Simulation summary

According to r2SCAN-D4/SMD//B3LYP-D4, aqueous Si-N scission with H2PO4⁻ as the etching species (Si(CH3)(NH2)2-NHSiH3 cluster for SiCN) (explicit solvation by 3 further H2O, 1 mol dm⁻³ etchant, by an associative mechanism) (remark: this method missed its lab check; the change with temperature is unreliable; probably overstates the barrier, as another protonated group would leave first; ωB97M-V's Si-N barriers are far below those from measured etch rates) has a log10 of the Eyring rate constant per bond (s⁻¹) at 80 °C and 1 M etchant of 7.0 and a log10 of the Eyring rate constant per bond (s⁻¹) at 160 °C and 1 M etchant of 6.8. According to ωB97M-V/C-PCM//B3LYP-D4, the aqueous cleavage of the Ge-Ge bond of Ge(OGeH3)(GeH3)2-GeH3 (a cluster model of germanium under its native oxide) by water (associative mechanism, in pure water, 3 extra water molecules treated explicitly) (remark: this method missed its lab check; the change with temperature is unreliable; ωB97M-V's barriers for Ge and SiGe are far above those from measured etch rates) has a lg(k/s⁻¹) per bond from Eyring theory in pure H2O at 80 °C of -11.2 and a lg(k/s⁻¹) per bond from Eyring theory in pure H2O at 160 °C of -8.5. According to r2SCAN-D4/SMD//B3LYP-D4, aqueous Ge-Si scission with OH⁻ as the etching species (GeH2(SiH3)-SiH3 cluster for SiGe) (1 extra explicit H2O, 1 M etchant, direct path, no adduct) (remark: this method missed its lab check; the change with temperature is unreliable; with so few waters the barrier may be far off; ωB97M-V's barriers for Ge and SiGe are far above those from measured etch rates) has a log10 of the Eyring rate constant per bond (s⁻¹) at 80 °C and 1 M etchant of -0.4. According to PBE0-D3(BJ)/SMD//B3LYP-D4, the aqueous cleavage of the Si-Si bond of SiF3-SiH2PH2 (a cluster model of phosphorus-doped silicon) by HF2⁻ (explicit solvation by 3 further H2O, 1 mol dm⁻³ etchant, by an associative mechanism) (remark: this method missed its lab check; the change with temperature is unreliable) has a log10 of the Eyring rate constant per bond (s⁻¹) at 80 °C and 1 M etchant of 4.0. According to PBE0-D3(BJ)/SMD//B3LYP-D4, the aqueous cleavage of the In-O bond of In(OH)2(H2O)-OIn(OH)2(H2O) (a cluster model of In2O3) by HF2⁻ (3 further explicit waters, etchant at 1 mol/L, a path on which the metal first binds the new group) (remark: this method missed its lab check; the change with temperature is unreliable; the metal has fewer neighbors than in many solids, so may react far more easily than its film; the metal may hold too few waters; ωB97M-V's barriers on metals are below measured ones; forms with a further bridge, which can be much lower, were left out) has a log10 of the Eyring rate constant per bond (s⁻¹) at 80 °C and 1 M etchant of 7.4. According to r2SCAN-D4/SMD//B3LYP-D4, the aqueous cleavage of the Ge-Si bond of Ge(OH)2-Si on an edge of a ten-atom cage cut from silicon and capped with H, as on a (100) face, with Si elsewhere (a cluster model of SiGe) by water (direct reaction in pure water with 3 more waters included explicitly, no intermediate adduct) (remark: this method missed its lab check; the change with temperature is unreliable; rough, as its top isn't a saddle; ωB97M-V's barriers for Ge and SiGe are far above those from measured etch rates) has a lg(k/s⁻¹) per bond from Eyring theory in pure H2O at 80 °C of -6.7 and a lg(k/s⁻¹) per bond from Eyring theory in pure H2O at 160 °C of -4.9. At the PBE0-D3(BJ)/SMD//B3LYP-D4 level, H2SO5-mediated Si–Si oxidation in water at the SiF2-Si edge unit of a Si(100) cluster model (ten-atom Si cage, dangling bonds saturated with hydrogen) (1 mol dm⁻³ preassociated etchant, 3 further water molecules treated explicitly, oxidation in more than one elementary step) (remark: this method missed its lab check; the change with temperature is unreliable) shows a log10(k_Eyring/s⁻¹) per bond at 80 °C with 1 mol/L pre-associated etchant of -0.4 and a log10(k_Eyring/s⁻¹) per bond at 130 °C with 1 mol/L pre-associated etchant of 0.0. According to LC-ωPBE-D3(BJ)/SMD//B3LYP-D4, Ge–Si bond cleavage in GeH2(OH)-SiH3 (a cluster model of SiGe) by HF together with H3O⁺ in aqueous solution (reactants plus 3 explicit H2O, preformed etchant complex conc. 1 M, direct non-adduct route) (remark: this method missed its lab check; the change with temperature is unreliable; ωB97M-V's barriers for Ge and SiGe are far above those from measured etch rates) has a log10(k_Eyring/s⁻¹) per bond at 80 °C with 1 mol/L pre-associated etchant of -15.4. According to ωB97M-V/C-PCM//B3LYP-D4, the aqueous hydrolysis of the germanium model compound GeH2(GeH3)-GeH3 at the Ge-Ge bond (no extra explicit H2O, [etchant] = 1 M, direct route, no adduct) (remark: this method missed its lab check; the change with temperature is unreliable; ωB97M-V's barriers for Ge and SiGe are far above those from measured etch rates) has a lg(k/s⁻¹) per bond from Eyring theory in pure H2O at 80 °C of -17.7 and a lg(k/s⁻¹) per bond from Eyring theory in pure H2O at 160 °C of -12.7. At the LC-ωPBE-D3(BJ)/SMD//B3LYP-D4 level, Si-H scission in the SiGe cluster model Si(GeH3)3-H by H2O, assisted by NH3, in water (explicit solvation by 3 further H2O, 1 mol dm⁻³ etchant, by an associative mechanism) (remark: this method missed its lab check; the change with temperature is unreliable) shows a log10 of the Eyring rate constant per bond (s⁻¹) at 80 °C and 1 M etchant of -4.4. At the ωB97M-V/C-PCM//B3LYP-D4 level, the reaction in which Br2 in water oxidizes the cadmium–sulfur bond of the CdS model cluster Cd(OH)(H2O)2-SH (3 extra explicit H2O, [etchant] = 1 M, multistep oxidation pathway) (remark: this method missed its lab check; the change with temperature is unreliable; the metal has fewer neighbors than in many solids, so may react far more easily than its film; the metal may hold too few waters; ωB97M-V's barriers on metals are below measured ones) shows a log10 of the Eyring rate constant per bond (s⁻¹) at 80 °C and 1 M etchant of 7.7. At the PBE0-D3(BJ)/SMD//B3LYP-D4 level, the cleavage of the W–O bond by HBr in water for the WO2(OH)-OWO2OH cluster model of WO3 (extra explicit H2O: 3, etchant: 1 mol/L, preassociated, pathway: metal binds incoming ligand first) (remark: this method missed its lab check; the change with temperature is unreliable; the metal has fewer neighbors than in many solids, so may react far more easily than its film; the metal may hold too few waters; ωB97M-V's barriers on metals are below measured ones; forms with a further bridge, which can be much lower, were left out) shows a log10(k_Eyring/s⁻¹) per bond at 80 °C with 1 mol/L pre-associated etchant of 5.4.